First-principles data

At the r2SCAN on r2SCAN+rVV10 geometries level, a surface O atom (bonded to H and 2 Hf; 0.3 Å below the adsorbate-free surface's top heavy atom) beside the adsorbed product of the step O-H* + Hf(OtBu)4 → O-Hf(OtBu)3* + tBuOH on HfO<sub>2</sub>(-111) (monoclinic, hydroxylated, 2.3 terminal OH nm⁻² + 2.3 bridging OH nm⁻²) (coverage 0.76 per nm²) (remark: the product may have lower forms) shows a ground-state Bader charge of O of -1.29 e and a Bader charge of O with the core hole (hole charge included) of -0.86 e.
According to r2SCAN on r2SCAN+rVV10 geometries, a surface O atom (bonded to 2 Si, and to Al of the adsorbate; 1.5 Å below the adsorbate-free surface's top heavy atom) beside intact adsorbed AlEt3 on a-SiO<sub>2</sub> with CH<sub>3</sub> bonded to surface Si at 4.1 groups/nm² (coverage 0.69 per nm²) (remark: one small patch, and a learned potential made the glass; at best metastable, as a reacted form is lower) has a ground-state Bader charge of O of -1.66 e and a Bader charge of O with the core hole (hole charge included) of -0.95 e.
According to r2SCAN, Ga on Al's site next to interstitial H in alpha-Al2O3 (space group R-3c) (charge -1, atom: O with 3 Al at 1.83 to 1.94 Å and 1 Ga at 1.95 Å, 2.0 Å from the defect) has a ground-state Bader charge of O of -1.59 e and a defect-induced change in the Bader charge on oxygen of 0.09 e.